At the DFT-r2SCAN level, Ca2AlO4 (space group I4/mmm) shows a density of states within about 0.4 eV of the Fermi level of 0.725 states/eV per atom.
According to DFT-HSE06, a (001)-oriented surface of ScIrGa₂ (space group P2₁/m, no. 11) (4.8-Å-thick slab) has a density of states within about 0.2 eV of the Fermi level of 0.527 states/eV per atom.
According to DFT-HSE06, Rh-site Ru in Ti₂Rh (space group I4/mmm, no. 139) (1 out of 9) has a density of states within about 0.4 eV of the Fermi level of 0.394 states/eV per atom.
According to vdW-DF3-opt1, a (100)-oriented surface of CaRhIrSn₂ (space group P4/nmm, no. 129) (8.8-Å-thick slab) (remark: doubtful: it includes the strain energy of another functional's geometry) has a surface energy of 1.13 J/m².
According to DFT-r2SCAN, a (112̄0)-oriented surface of wurtzite InBi (4.7-Å-thick slab) has a mean distance to the nearest neighbour of 2.881 Å, a distance between the film's outermost nuclei of 3.041 Å and a shortest distance between two atoms of 2.881 Å.
According to r²SCAN+SOC, Sn-site Bi in La₄Ag₃Sn (space group I4/mmm, no. 139) (1 out of 4) has a density of states within about 0.4 eV of the Fermi level of 0.972 states/eV per atom.
At the DFT-r2SCAN level, CaNi₃Cu₂ (space group Cmmm, no. 65) shows a density of states within about 0.4 eV of the Fermi level of 0.912 states/eV per atom.
According to rSCAN, LaIrSiP (space group P4/nmm, no. 129) has a density of states within about 0.4 eV of the Fermi level of 0.317 states/eV per atom.
At the DFT-HSE06 level, the (100) surface of Hf2NiSi2 (space group P4/mbm) (6.1 Å film) (remark: doubtful: it includes the strain energy of another functional's geometry) shows a surface energy of 2.11 J/m².
At the DFT-PBEsol level, SrCaCd₂P₃ (space group Cm, no. 8) shows a hole mass (harmonic mean over directions) of 0.316 m_e and an energy of mixing from Sr2Cd2P3 and Ca2Cd2P3 in the C2/m structure of 6.776 meV/atom.
At the OFR2 level, a neutral Te vacancy defect (site 2 of 3) in Zn₄STe₃ (space group P1, no. 1) (32-atom cell, chemical potentials of the pure elements) (remark: doubtful: it includes the strain energy of another functional's geometry) shows a formation energy of 3.42 eV.
At the DFT-r2SCAN level, a (100)-oriented surface of MgPtGa₃ (space group I4mm, no. 107) (7.6-Å-thick slab) shows a work function of 3.83 eV.
At the DFT-HSE06 level, the (100) surface of Tl2TiO3 (space group Pnma) (6.3 Å film) (remark: doubtful: the cells may differ in a second way, such as a distortion that only some of them made, so their differences needn't come from the stated change) shows a calculated band gap of 3.54 eV.
According to optB88-vdW, Mg₃Y₃LuCo₂ (space group Pm, no. 6) (remark: doubtful: it includes the strain energy of another functional's geometry) has an energy of mixing from Mg3Y4Co2 and Mg3Lu4Co2 in the P2/m structure of -1.782 meV/atom.
According to MS1, a neutral As vacancy defect (site 2 of 6) in GaAl₆PAs₆ (space group R3m, no. 160) (42-atom cell, chemical potentials of the pure elements) (remark: doubtful: it includes the strain energy of another functional's geometry) has a formation energy of 4.40 eV.
According to r²SCAN+rVV10, Pd substituting for Co (5-fold site) in YCo2Ge2 (space group Cmme) (1 in 12) has a substitution energy of -0.79 eV.
At the r²SCAN+SOC level, Pd-site Li (next to 3 Cd and 6 La) in LaPdCd (space group P31m, no. 157) (1 out of 9) shows a density of states within about 0.4 eV of the Fermi level of 0.709 states/eV per atom.
At the DFT (LDA) level, C-site Ga in B₆C (space group R3̄m, no. 166) (25% Ga doping) (remark: doubtful: the average over energy may be far from the value at the Fermi level itself, and can even change the other way) shows a density of states within about 0.4 eV of the Fermi level of 0.145 states/eV per atom.
According to WC, a neutral Ba vacancy defect in BaAg₂Sn₃ (space group P6/mmm, no. 191) (36-site supercell) has a density of states within about 0.4 eV of the Fermi level of 0.365 states/eV per atom.
At the DFT-HSE06 level, MgHgSe₂ (space group Cm, no. 8) shows a formation energy of -0.86 eV per atom.
According to DFT-HSE06, Au3Al3Se5S (space group Cm) has a mean distance from S to its 4 nearest neighbours of 2.416 Å and a mean distance from Se to its 4 nearest neighbours of 2.510 Å.
According to DFT-PBEsol, Hf₃Co₂PtGe₃ (space group Amm2, no. 38) has a formation energy of -0.78 eV per atom.
At the DFT-r2SCAN level, Ge-site Si in LaCu₃Ge₂ (space group P6₃/mmc, no. 194) (1 out of 12) shows a lattice constant a of 4.104 Å, a lattice constant c of 14.14 Å, a mean distance from the doped site to its 10 nearest neighbours of 2.721 Å and a change in volume per atom of -0.405 %.
At the DFT-r2SCAN level, a neutral Rh-on-Ni antisite defect (next to 4 Nb, 2 Ni and 6 Rh) in Nb₂Rh₃Ni₃ (space group Pmmm, no. 47) (32-atom cell, chemical potentials of the pure elements) shows a formation energy of -0.24 eV.